DFT results

Crystal, Space group, Functional, Remark, "E_rel (reference: P-1 ordering, 67% unlike pairs) [meV per atom]"
TiVMn₂S₈, P1, hybrid DFT (HSE06), doubtful: it includes the strain energy of another functional's geometry, -2.883